With HSE06@PBE, we obtain for a sheet of BiSbSe3 (remark: doubtful) an ionization potential (IP) of 5.86 eV.
Calculations on a sheet of InGaSSe (-1% biaxial strain in its plane) with DFT (LDA) (remark: doubtful) yield an ionization potential (IP) of 5.70 eV.